Calculated properties

When SnNa$_4$Se$_4$ in P$\bar{4}$2$_1$c is calculated with r2SCAN, the energy of formation is -1.1 eV/atom. When Rb3NaSe2 in Ibam is calculated with r2SCAN+rVV10, the calculated band gap is 2.3 eV. We ran r2SCAN on Bi$_3$RbO$_4$Cl$_2$ in Amm2 and found that its volume is 21 Å³/atom. We ran PBE on pyrite-type SiN$_2$ and found that its net moment is 0.0 μB/atom. We ran r2SCAN+rVV10 on CuRbBr$_4$ in C2/c and found that its calculated band gap is 0.6 eV. When BiCdO2I in Cmcm is calculated with r2SCAN+rVV10, the net moment is 0.0 μB/atom. When RhScGe in Pnma is calculated with r2SCAN, the volume is 17 Å³/atom. We ran HSE06 on B$_2$O$_2$NH in P2$_1$ and found that its calculated least direct gap is 9.62 eV and its density is 2.99 g/cm³. We ran a study of an altermagnet's splitting in HSE06 (with r2SCAN+U's k-mesh correction) on CoCrHTeO6 in Pc and found that its mean altermagnetic splitting in HSE06 is 0.055 eV. We ran PBE on Sn$_2$Mn in I4/mcm and found that its energy of formation is 0.0 eV/atom. Experiment gives it a formation enthalpy of -27.4 kJ/mol (tetragonal, 298 K). When CeIr2Si2 in I4/mmm is calculated with PBE, the energy of formation is -1.0 eV/atom. When Mn$_2$RbSbO in I4mm is calculated with r2SCAN, the energy of formation is -0.8 eV/atom.